Computed values

LAK on r2SCAN geometries predicts that an O atom (bonded to 3 Ga; 3.33 Å from the defect) at an O vacancy (charge +2; the missing O was bonded to 2 In and 1 Zn; nearest metals Zn at 2.0 Å, In at 2.1 Å, In at 2.3 Å, Zn at 2.7 Å and Zn at 3.1 Å) in InGaZnO$_4$ in the amorphous phase (remark: such values missed their lab check; a learned potential made the glass) has a quadrupole coupling C_Q of ¹⁷O of 4.28 MHz.